Computed values

r2SCAN+rVV10 predicts that Cmcm CaAg(001) grown on R-3 MgPSe3(0001) (remark: this method failed a lab check: work of separation) has an ideal work of separation (W_sep) of 1.41 J m⁻².

r2SCAN+rVV10 predicts that Pb(001) deposited on Li-terminated LiAlO2(101) (remark: this method failed a lab check: a work of adhesion's change between two substrates) has a separation work of 0.32 J m⁻², a Wad (capped at 2γ_metal) of 0.32 J m⁻² and an equilibrium wetting angle θeq of 108 °.

r2SCAN+rVV10 predicts that Fm-3m PbS(110) grown on Cmcm InVO4(001) has an ideal work of separation (W_sep) of 1.03 J m⁻², a d_min (film–substrate) of 2.32 Å and an interface dipole barrier of -0.04 eV.

r2SCAN+rVV10 predicts that Au(001) on CaF2(110) (fluorite structure) (remark: this method failed a lab check: a work of adhesion's change between two substrates) has a separation work of 0.50 J m⁻², a Wad (capped at 2γ_metal) of 0.50 J m⁻² and an equilibrium wetting angle θeq of 130 °.

r2SCAN+rVV10 predicts that R3m BaTiO3(11-20) on I4/mmm Bi2O2Se(103) has an ideal work of separation (W_sep) of 1.18 J m⁻², a d_min (film–substrate) of 1.85 Å and an interface dipole barrier of -0.14 eV.

r2SCAN+rVV10 predicts that W(110) deposited on B-terminated TiB2(0001) has a separation work of 6.39 J m⁻², a Wad (capped at 2γ_metal) of 6.39 J m⁻², an equilibrium wetting angle θeq of 51 ° and an interfacial separation of 1.77 Å.

r2SCAN+rVV10 predicts that P63/mmc C(0001) grown on I41/a CaMoO4(001) (remark: this method failed a lab check: work of separation) has an ideal work of separation (W_sep) of 0.27 J m⁻².

r2SCAN+rVV10 gives I4/mmm HfH2(101) grown on R-3m YOF(0001) (remark: this method failed a lab check: work of separation) an ideal work of separation (W_sep) of 0.48 J m⁻².